[DD-r2SCAN] α-quartz silicon dioxide, Fe interstitial, overall spin moment 4 μB when the defect charge is 0, 3 μB when it is -1 (remark: one vibration describes it poorly; such values missed their lab check): Huang Rhys factor (charge 0, from the geometry of charge -1) = 48, effective phonon energy (charge 0, along the 0/-1 configuration coordinate) = 24 meV, Huang Rhys factor (charge -1, from the geometry of charge 0) = 34, effective phonon energy (charge -1, along the 0/-1 configuration coordinate) = 26 meV, emission width at 0 K (hole capture at charge -1) = 0.52 eV